Computed values

According to r2SCAN+rVV10//rev-vdW-DF2, the reaction Ru(CH3)Cp(CO)2* → RuCp(CO)2* + CH3* on Ru(0001) (remark: the same calculation in rev-vdW-DF2 missed its lab check; it probably has a faster way to split) has an intrinsic activation energy of the surface step, from the adsorbed reactant of 0.42 eV and an ETS relative to the gas-phase reactant of -2.91 eV. At the optB88-vdW//rev-vdW-DF2 level, the reaction CH3CH* → CH3* + CH* on W(110) (remark: the same calculation in rev-vdW-DF2 missed its lab check) shows an intrinsic activation energy of the surface step, from the adsorbed reactant of 0.87 eV. According to optB88-vdW//rev-vdW-DF2, SiH₃SiH₂(ads) → SiH₃(ads) + SiH₂(ads) on Ni(111) (remark: the same calculation in rev-vdW-DF2 missed its lab check; the path may rise further; a lower path, on which other bonds change too, may exist; only an estimate, as no saddle converged; further bonds break past the saddle) has an intrinsic activation energy of the surface step, from the adsorbed reactant of 0.54 eV. At the r2SCAN+rVV10//rev-vdW-DF2 level, SiHN(CH₃)₂_ads → SiN(CH₃)₂_ads + H_ads on silicon-terminated NbSi₂(101̄2) (remark: the same calculation in rev-vdW-DF2 missed its lab check) shows an intrinsic activation energy of the surface step, from the adsorbed reactant of 0.13 eV. At the RPBE//rev-vdW-DF2 level, the reaction AlCpCl* → AlCl* + (Cp)* on Al-terminated γ-TiAl(110) (remark: the saddle has no imaginary mode on a rigid slab) shows an intrinsic activation energy of the surface step, from the adsorbed reactant of 0.42 eV. According to RPBE//rev-vdW-DF2, the reaction Ti(N(CH3)2)2(NH2)Cl* → Ti(N(CH3)2)2(NH)Cl* + H* on N/Ti-terminated TiN(100) has an intrinsic activation energy of the surface step, from the adsorbed reactant of 1.22 eV. According to optB88-vdW//rev-vdW-DF2, cleavage of hydrogen from surface-bound SiH₂I, with SiHI and H both staying adsorbed, on C54-TiSi₂(111) terminated by silicon (remark: the same calculation in rev-vdW-DF2 missed its lab check) has an intrinsic activation energy of the surface step, from the adsorbed reactant of 0.33 eV. At the rev-vdW-DF2 level, CH₂C(O)CHC(CH₂)O* dissociation to CH₂CCHC(CH₂)O* + O* at the (111) surface of molybdenum (remark: this method missed its lab check) shows an intrinsic activation energy of the surface step, from the adsorbed reactant of 0.75 eV. At the optB88-vdW//rev-vdW-DF2 level, the reaction HMe-amd* → Me-amd* + H* on Ni-terminated δ-Ni2Si(100) (axes b < a < c) (HMe-amd: N,N'-dimethylacetamidine, Me-amd: N,N'-dimethylacetamidinate) (remark: the same calculation in rev-vdW-DF2 missed its lab check) shows an intrinsic activation energy of the surface step, from the adsorbed reactant of 0.99 eV and an ETS relative to the gas-phase reactant of -1.01 eV. At the r2SCAN+rVV10//rev-vdW-DF2 level, the splitting of surface-bound CCCC into 2 surface-bound C2 fragments on aluminum-terminated Al₃Ti(110) (remark: the same calculation in rev-vdW-DF2 missed its lab check) shows an intrinsic activation energy of the surface step, from the adsorbed reactant of 0.83 eV. At the optB88-vdW//rev-vdW-DF2 level, the reaction Ir(CH2CHCH2)3* → Ir(CH2CHCH2)2(CH2CCH2)* + H* on Si-terminated IrSi(011) (axes b < a < c) (remark: the same calculation in rev-vdW-DF2 missed its lab check) shows an intrinsic activation energy of the surface step, from the adsorbed reactant of 1.42 eV and an ETS relative to the gas-phase reactant of -0.98 eV. According to r2SCAN+rVV10//rev-vdW-DF2, CH₃OH* dissociation to CH₃O* + H* at the (211) surface of rhodium (remark: the same calculation in rev-vdW-DF2 missed its lab check; the slab's lower magnetic state isn't used) has an intrinsic activation energy of the surface step, from the adsorbed reactant of 0.54 eV and an ETS relative to the gas-phase reactant of -0.44 eV. According to RPBE//rev-vdW-DF2, CH₃C(CH₂)NCH_ads → CH₂C(CH₂)NCH_ads + H_ads on silicon-terminated CoSi₂(111) has an intrinsic activation energy of the surface step, from the adsorbed reactant of 1.32 eV. According to rev-vdW-DF2, the reaction W((CH3)3CN)(N(CH3)2)2* → W((CH3)3CN)(N(CH3)2)* + N(CH3)2* on Si-terminated tetragonal WSi2(112) (remark: this method missed its lab check; the barrier may be too low, as DFT didn't follow the whole path) has an intrinsic activation energy of the surface step, from the adsorbed reactant of 0.15 eV. According to RPBE//rev-vdW-DF2, the reaction Sc(N(CH3)2)2* → Sc(CH3NCH2)(N(CH3)2)* + H* on Al/Sc-terminated Al3Sc(111) has an intrinsic activation energy of the surface step, from the adsorbed reactant of 0.94 eV. According to rev-vdW-DF2, the reaction CH2CCCH2CHC* → CH2CCCHCHC* + H* on Ir(211) (remark: this method missed its lab check) has an intrinsic activation energy of the surface step, from the adsorbed reactant of 1.10 eV. At the r2SCAN+rVV10//rev-vdW-DF2 level, the CH₃OH* → CH₂OH* + H* step on ruthenium/silicon-terminated CsCl-type RuSi(110) (remark: the same calculation in rev-vdW-DF2 missed its lab check) shows an intrinsic activation energy of the surface step, from the adsorbed reactant of 1.23 eV and an ETS relative to the gas-phase reactant of 0.52 eV. According to rev-vdW-DF2, the reaction Al(CH3CH(CH2)CH3)3* → Al(CH3CH(CH2)CH3)2* + CH3CH(CH2)CH3* on Al/Ni-terminated NiAl(110) precovered with 1.8 (Cp) per nm² (1.64 nm² cell) (remark: this method missed its lab check on clean surfaces' barriers; an adsorbed state may be short-lived; the saddle has no imaginary mode on a rigid slab; getting through the layer probably has a higher barrier) has an intrinsic activation energy of the surface step, from the adsorbed reactant of 0.31 eV. According to rev-vdW-DF2, SiCl₂CH₃* dissociation to SiClCH₃* + Cl* at the (0001) surface of cobalt (remark: this method missed its lab check) has an intrinsic activation energy of the surface step, from the adsorbed reactant of 0.04 eV. According to rev-vdW-DF2, bond cleavage in MoO₂(NH)Cl₂* yielding MoO₂(NH)Cl* and Cl* on the Mo/N-terminated (001) facet of β-phase Mo₂N (remark: this method missed its lab check) has an intrinsic activation energy of the surface step, from the adsorbed reactant of 0.13 eV. At the optB88-vdW//rev-vdW-DF2 level, the reaction cyclo[CH2CH2CH2CH2CH2]* → cyclo[CH2CH2CH2CH2CH]* + H* on Si-terminated ZrSi2(021) (axes c < a < b) (remark: the same calculation in rev-vdW-DF2 missed its lab check; the barrier may be too low, as DFT didn't follow the whole path) shows an intrinsic activation energy of the surface step, from the adsorbed reactant of 1.22 eV and an ETS relative to the gas-phase reactant of 0.72 eV. According to rev-vdW-DF2, the reaction Al(acac)(CH3)* → Al(acac)* + CH3* on Al/Ir-terminated IrAl(110) (acac: acetylacetonate) (remark: this method missed its lab check) has an intrinsic activation energy of the surface step, from the adsorbed reactant of 0.90 eV. At the optB88-vdW//rev-vdW-DF2 level, MoOCl₄_ads → MoOCl₃_ads + Cl_ads on silicon-terminated Mo₃Si(110) (remark: the same calculation in rev-vdW-DF2 missed its lab check) shows an intrinsic activation energy of the surface step, from the adsorbed reactant of 0.05 eV and an ETS relative to the gas-phase reactant of -3.44 eV. At the rev-vdW-DF2 level, the reaction Ta(CO)* → Ta* + CO* on N-terminated ε-TaN(10-11) (remark: this method missed its lab check) shows an intrinsic activation energy of the surface step, from the adsorbed reactant of 1.11 eV.